{"formula": "La3Y3Zn3Al2Ga", "sg": "Imm2", "xc": "r²SCAN", "density [g/cm³]": 5.522, "mean distance to the nearest neighbour [Å]": 3.165, "lattice constant a [Å]": 5.216, "lattice constant b [Å]": 15.67, "lattice constant c [Å]": 7.381, "mean distance from Al to its 8 nearest neighbours [Å]": 3.206}
{"formula": "Mo6RhNi", "sg": "Pm-3", "xc": "r²SCAN", "density [g/cm³]": 10.35, "mean distance to the nearest neighbour [Å]": 2.504, "lattice constant a [Å]": 4.909, "mean distance from the Rh site to its 12 nearest neighbours [Å]": 2.751}
{"formula": "MgPb2SnSeS3", "sg": "Pm", "xc": "r²SCAN", "density [g/cm³]": 6.148, "mean distance to the nearest neighbour [Å]": 2.787, "lattice constant a [Å]": 7.121, "lattice constant b [Å]": 4.080, "lattice constant c [Å]": 7.215, "β of the conventional cell [°]": 109.3}
{"formula": "RhNiSi4", "sg": "R-3m", "xc": "r²SCAN", "density [g/cm³]": 5.424, "mean distance to the nearest neighbour [Å]": 2.357, "lattice constant a [Å]": 3.887, "lattice constant c [Å]": 19.23, "mean distance from the Rh site to its 8 nearest neighbours [Å]": 2.416}
{"formula": "Ni2In-type dimagnesium stannide", "sg": "P6_3/mmc", "xc": "r²SCAN", "density [g/cm³]": 3.929, "mean distance to the nearest neighbour [Å]": 3.123, "lattice constant a [Å]": 3.316, "lattice constant c [Å]": 14.85, "mean distance from the Sn site to its 12 nearest neighbours [Å]": 3.220, "measured": "Mg2Sn (Fm-3m): density = 3.53 g/cm³ (298 K)"}
{"formula": "Pb3SeO4I2", "sg": "Amm2", "xc": "r²SCAN", "density [g/cm³]": 7.615, "mean distance to the nearest neighbour [Å]": 2.378, "lattice constant a [Å]": 5.642, "lattice constant b [Å]": 5.671, "lattice constant c [Å]": 13.88, "mean distance from the Se site to its 4 nearest neighbours [Å]": 1.879}
{"formula": "NaTlAg2Te2", "sg": "P-3m1", "xc": "r²SCAN", "density [g/cm³]": 6.816, "mean distance to the nearest neighbour [Å]": 3.002, "lattice constant a [Å]": 4.772, "lattice constant c [Å]": 8.626, "mean distance from the Ag site to its 3 nearest neighbours [Å]": 2.755}
{"formula": "SiC2O4", "sg": "C2/c", "xc": "r²SCAN+rVV10", "density [g/cm³]": 2.151, "mean distance to the nearest neighbour [Å]": 1.331, "lattice constant a [Å]": 10.64, "lattice constant b [Å]": 4.888, "lattice constant c [Å]": 8.580, "β of the conventional cell [°]": 126.5}
{"formula": "Mg2Y3Zn", "sg": "P-3m1", "xc": "r²SCAN", "density [g/cm³]": 4.071, "mean distance to the nearest neighbour [Å]": 3.191, "lattice constant a [Å]": 5.261, "lattice constant c [Å]": 6.477, "mean distance from the Zn site to its 8 nearest neighbours [Å]": 3.204}
{"formula": "Cd2SeTe", "sg": "Pmmn", "xc": "r²SCAN", "density [g/cm³]": 6.927, "mean distance to the nearest neighbour [Å]": 2.892, "lattice constant a [Å]": 4.158, "lattice constant b [Å]": 6.844, "lattice constant c [Å]": 7.267, "mean distance from the Cd site to its 6 nearest neighbours [Å]": 2.958}
{"formula": "TaGeSi", "sg": "Cmmm", "xc": "r²SCAN", "density [g/cm³]": 10.19, "mean distance to the nearest neighbour [Å]": 2.711, "lattice constant a [Å]": 4.706, "lattice constant b [Å]": 8.294, "lattice constant c [Å]": 4.704, "mean distance from the Ta site to its 10 nearest neighbours [Å]": 2.734}
{"formula": "LaY5Mo2O12", "sg": "P1", "xc": "r²SCAN", "density [g/cm³]": 5.543, "mean distance to the nearest neighbour [Å]": 2.172, "lattice constant a [Å]": 6.597, "lattice constant b [Å]": 6.602, "lattice constant c [Å]": 6.675, "mean distance from Y to its 6 nearest neighbours [Å]": 2.286}
{"formula": "Ce4Mn4SiGe3", "sg": "I4mm", "xc": "GGA-PBEsol", "density [g/cm³]": 7.707, "mean distance to the nearest neighbour [Å]": 2.533, "lattice constant a [Å]": 5.872, "lattice constant c [Å]": 12.82, "mean distance from Si to its 4 nearest neighbours [Å]": 2.361, "mean distance from Ge to its 4 nearest neighbours [Å]": 2.430}
{"formula": "Hg6SeSTe4", "sg": "C2", "xc": "HSE", "density [g/cm³]": 7.835, "mean distance to the nearest neighbour [Å]": 2.557, "lattice constant a [Å]": 21.40, "lattice constant b [Å]": 4.828, "lattice constant c [Å]": 7.875, "β of the conventional cell [°]": 108.1}
{"formula": "Ag2ZnGeTe4", "sg": "I-4", "xc": "r²SCAN", "density [g/cm³]": 5.874, "mean distance to the nearest neighbour [Å]": 2.668, "lattice constant a [Å]": 6.355, "lattice constant c [Å]": 12.10, "mean distance from the Ge site to its 4 nearest neighbours [Å]": 2.625}
{"formula": "B2 IrAl", "sg": "Pm-3m", "case": "-0.75% uniaxial strain along [001]", "xc": "r²SCAN", "density [g/cm³]": 13.62, "mean distance to the nearest neighbour [Å]": 2.590, "shortest distance from Ir to its first shell of neighbours [Å]": 2.590, "longest distance from Ir to its first shell of neighbours [Å]": 2.590, "mean transverse strain [%]": 0.229, "measured": "unstrained IrAl (Pm-3m): density = 13.709 g/cm³ (X-ray)"}
{"formula": "GeF4 (germanium(IV) fluoride)", "sg": "I-43m", "xc": "HSE06+D3", "density [g/cm³]": 3.006, "mean distance to the nearest neighbour [Å]": 1.690, "shortest distance from F to its first shell of neighbours [Å]": 1.690, "longest distance from F to its first shell of neighbours [Å]": 1.690, "measured": "density = 3.148 g/cm³ (solid)"}
{"formula": "MnSb2 (manganese diantimonide)", "sg": "I4/mcm", "xc": "r²SCAN", "density [g/cm³]": 7.505, "mean distance to the nearest neighbour [Å]": 2.928, "lattice constant a [Å]": 6.731, "lattice constant c [Å]": 5.829, "mean distance from the Mn site to its 10 nearest neighbours [Å]": 2.931}
{"formula": "MgFeGa", "sg": "I4mm", "xc": "GGA-PBEsol", "remark": "not the ground state", "density [g/cm³]": 5.791, "mean distance to the nearest neighbour [Å]": 2.501, "lattice constant a [Å]": 3.020, "lattice constant c [Å]": 9.423, "mean distance from the Fe site to its 4 nearest neighbours [Å]": 2.401}
{"formula": "LuGeNO2", "sg": "Imma", "xc": "r²SCAN", "density [g/cm³]": 9.235, "mean distance to the nearest neighbour [Å]": 1.991, "lattice constant a [Å]": 5.269, "lattice constant b [Å]": 7.397, "lattice constant c [Å]": 5.418, "mean distance from the Lu site to its 11 nearest neighbours [Å]": 2.627}
{"formula": "PbTi4O9", "sg": "C2", "xc": "HSE", "density [g/cm³]": 4.673, "mean distance to the nearest neighbour [Å]": 1.859, "lattice constant a [Å]": 7.600, "lattice constant b [Å]": 11.30, "lattice constant c [Å]": 4.985, "β of the conventional cell [°]": 115.8}
{"formula": "ZrCuAuZn", "sg": "F-43m", "xc": "r²SCAN", "density [g/cm³]": 10.61, "mean distance to the nearest neighbour [Å]": 2.767, "lattice constant a [Å]": 6.391, "mean distance from the Cu site to its 12 nearest neighbours [Å]": 2.910}
{"formula": "ZrPt4Sn", "sg": "F-43m", "xc": "r²SCAN", "density [g/cm³]": 15.57, "mean distance to the nearest neighbour [Å]": 2.800, "lattice constant a [Å]": 7.503, "mean distance from the Pt site to its 6 nearest neighbours [Å]": 2.653}
{"formula": "NaTe", "sg": "P6_3/mmc", "xc": "r²SCAN", "density [g/cm³]": 3.889, "mean distance to the nearest neighbour [Å]": 3.161, "lattice constant a [Å]": 4.895, "lattice constant c [Å]": 6.196, "mean distance from the Te site to its first shell of neighbours [Å]": 3.098}